DFT results

α-cristobalite SiO2(101) with 4.9 single silanols per nm², C atom (in C3H7O2Si; bonded to 3 H and Si; one of 2 alike) of the adsorbed product of the step O-SiMe2(NMe2)* + HCOOH → O-SiMe2(O2CH)* + HNMe2 (earlier: SiMe2(NMe2)2 binds at O-H and loses NMe2 as HNMe2), coverage 0.61 per nm² / r2SCAN ΔSCF on r2SCAN+rVV10 geometries (remark: its lab check passed, but had no case like this; the product may have lower forms) / core-level C 1s binding energy (from the vacuum level of the adsorbate-free surface, calibrated to one measured line): 290.08 eV